PBEsol on r2SCAN geometries predicts that Al diffusion by exchange with a vacancy in hexagonal Re in P6₃/mmc (substitutional on the Re site, paired with V_Re) (remark: not checked against measurements) has a migration energy for three-dimensional diffusion of 1.77 eV, an energy of the highest solute–vacancy exchange transition state above the lowest-energy solute–vacancy pair of 1.14 eV and a solute–vacancy binding energy (positive = attractive) of 0.21 eV. r2SCAN predicts that Mn migration by the interstitial mechanism in beta-Si3N4 in P63/m (path: the lowest for long-range travel along one line, charge 0) (remark: a doubtful electronic state; not checked against measurements) has a migration energy barrier of 0.33 eV and a migration volume (positive if pressure raises the barrier) of 0.7 Å³. HSE06 gives interstitial Mg diffusion in baddeleyite (O₂Zr) (path: the lowest for long-range travel, charge +2) (remark: not checked against measurements) a migration energy barrier of 2.50 eV. optB86b-vdW on r2SCAN geometries gives interstitial Ru diffusion in cubic NZr in Fm3̄m (remark: not checked against measurements) a migration energy for three-dimensional diffusion of 0.20 eV and a transition-state solution energy of Ru, highest saddle, vs. elemental bulk Ru of 8.81 eV. RPBE on r2SCAN geometries predicts that Hf diffusion by exchange with a vacancy in orthorhombic Si₂Ti in Fddd (substitutional on the Ti site, paired with V_Ti, lattice parameters a < b < c) (remark: not checked against measurements; an upper bound; activation energies built on it missed their lab check) has an Em along [011] of 3.71 eV, an upper-bound activation energy for migration in three dimensions of 4.16 eV and an energy of the highest solute–vacancy exchange transition state above the lowest-energy solute–vacancy pair of 3.60 eV. HSE06 predicts that interstitial Co diffusion in α-Al₂O₃ in R3̄c (path: the lowest for long-range travel within one plane, charge +1) (remark: not checked against measurements) has a migration energy barrier of 2.97 eV and a migration volume (positive if pressure raises the barrier) of 5.8 Å³. optB86b-vdW on r2SCAN geometries predicts that Pd diffusion by exchange with a vacancy in cubic AlNi in Pm3̄m (substitutional on the Ni site, paired with V_Ni) (remark: not checked against measurements; an upper bound; activation energies built on it missed their lab check) has a migration energy for three-dimensional diffusion of 2.45 eV and an energy of the highest solute–vacancy exchange transition state above the lowest-energy solute–vacancy pair of 2.33 eV. r2SCAN predicts that a copper vacancy on the (111) face of fcc copper (ideal bulk-truncated surface) (remark: this method missed its lab check on pure metals' adatoms) has a migration energy barrier of 0.74 eV and an activation energy of diffusion, formation plus migration of 1.61 eV.